First-principles data

Task: estimate the PBEsol on HSE06 geometries result for a gallium-on-arsenic antisite paired with a carbon-on-arsenic substitution in zinc-blende gallium(III) arsenide (#216) (charge 0, spin 1/2, about Cs symmetry, nucleus: As with 4 Ga at 2.46 to 2.48 Å, 3.79 Å from the atom with the most spin, mean of 2 alike) (remark: probably depends on the cell's size; the isotropic part lacks core polarization; in a test radical the isotropic part was over 25% off the all-electron value).
Answer: isotropic hyperfine coupling to arsenic-75 18.7 MHz and b(⁷⁵As) (anisotropic hf term, A∥ = a + 2b) 9.60 MHz